Simulation summary

PET-OMat-S (machine-learned potential) predicts that Hf$_3$TiPd$_2$ (P4mm, no. 99) has a bulk modulus B of 131 GPa.
PET-OMat-S (machine-learned potential) gives Ba$_4$In$_3$Ga$_3$Si$_2$ (Imm2, no. 44) a formation energy from the elements of -0.38 eV per atom.
r2SCAN+D3(BJ) predicts that SnPt$_2$S$_2$Te$_3$Se (Cm, no. 8) has a mass per unit volume of 7.771 g/cm3, a mean NN distance of 2.530 Å, an a-axis length of 13.17 Å, a b of 3.883 Å, a c of 8.813 Å and a cell angle beta (conventional cell) of 101.1 degrees.
r2SCAN+rVV10 gives GaAlB2N4 (R3m) (remark: doubtful: it includes the strain energy of another functional's geometry) a formation energy from the elements of -0.94 eV per atom.
HSE06 gives LaPtSb (P3m1, no. 156) a calculated VBM–CBM gap of 0.00 eV.
PBEsol gives La$_3$Y$_3$Li$_3$Mg$_2$Al (Imm2, no. 44) (remark: without LO-TO splitting) a top zone-centre optical mode of 293 cm-1.
r2SCAN gives Ru$_3$Cu$_2$Ag (P3m1, no. 156) (on the lattice of Ru3Ir2Ag) a mean NN distance of 2.652 Å and a mean Cu-site bond distance (CN = 12) of 2.719 Å.
PBEsol+DMFT predicts that Mg4Mn4SnSi2Ge (I4mm) has a largest screened d-shell local moment in the paramagnetic phase of 2.920 μ_B and a largest equal-time local magnetic moment of any d shell of 3.222 μ_B.
LDA gives Sc4AlGaN2 (P-6m2) (remark: doubtful: it includes the strain energy of another functional's geometry) a formation energy from the elements of -1.45 eV per atom.
r2SCAN+SOC gives Ti4InC2P (P-6m2) an average DOS within approximately ±0.2 eV of the Fermi level of 0.474 states/eV per atom.
r2SCAN+rVV10 predicts that HfSn$_2$ (Cmcm, no. 63) (-2.25% biaxial strain in the (001) plane, other dimensions held) has an average DOS within approximately ±0.2 eV of the Fermi level of 0.314 states/eV per atom.
r2SCAN gives RbAgPbF6 (P312) a lowest ω$_{opt}$(Γ) (< 0 if imaginary) of 23.53 cm-1, an average ε$_∞$ of 2.166 and a mean long-wavelength refractive index of 1.472.
r2SCAN predicts that Cs$_2$TaOF$_5$ (I4mm, no. 107) has a mass per unit volume of 4.733 g/cm3, a mean NN distance of 2.198 Å, an a-axis length of 6.291 Å, a c of 9.891 Å and an average first-shell bond length around the Ta site of 1.777 Å.
HSE06 gives Ti$_2$CSi (P6$_3$/mmc, no. 194) (remark: without LO-TO splitting) a top zone-centre optical mode of 658 cm-1.
PET-MAD-S 1.6 (machine-learned potential) gives Ba2N2Br (C2/c) (-2.4% uniaxial strain along [100]) a volume per atom of 25.1 Å³/atom.
PBEsol0+SOC gives In3Al2AsSb4 (R3m) a calculated direct band gap of 0.661 eV.
HISS predicts that RhSn$_2$ (I4/mcm, no. 140) (+2% biaxial strain in the (001) plane, other dimensions held) has a calculated VBM–CBM gap of 0.00 eV. In the lab, unstrained RhSn2 (C16, I4/mcm) shows a band gap of 0 eV (a metal, no gap).
PET-OMAD-S (machine-learned potential) predicts that ScGaAl (P$\bar{6}$m2, no. 187) has a lowest ω$_{opt}$(Γ) (< 0 if imaginary) of 101.5 cm-1.
PBEsol gives ZnPbP2 (I-42d) (on the lattice of ZnSnP2) a mean NN distance of 2.381 Å and a mean Pb-site bond distance (CN = 4) of 2.571 Å.
r2SCAN+D3(BJ) gives ZnIn2SiN4 (I-42m) (remark: without LO-TO splitting) a top zone-centre optical mode of 790 cm-1.
rVV10 gives CClF$_3$ (Cmc2$_1$, no. 36) a calculated VBM–CBM gap of 6.23 eV.
r2SCAN gives LaCuGe$_2$ (R$\bar{3}$m, no. 166) a volume per atom of 20.3 Å³/atom.
rVV10 gives β-GaS (P6$_3$/mmc, no. 194) (+2% uniaxial strain along [11-20]) a lowest ω$_{opt}$(Γ) (< 0 if imaginary) of 23.91 cm-1.
HSE06 predicts that VSe (P63/mmc) (remark: not the ground state; without LO-TO splitting) has a top zone-centre optical mode of 263 cm-1.